| Formula | Symmetry | Case | Method | Result |
|---|---|---|---|---|
| monoclinic ordered Hg0.5Zn0.5Se | Cm | -1.5% uniaxial strain along [11-20] | HSE06 hybrid DFT | theoretical smallest direct gap 0.701 eV; energy relative to the unstrained cell 0.816 meV/atom; uniaxial stress, positive in tension -0.843 GPa |
| rhombohedral UO2H2 | R-3m | - | SevenNet-l3i5+D3(BJ) (machine-learned potential) | lowest optical phonon at the zone centre (negative if imaginary) 129.7 cm⁻¹ |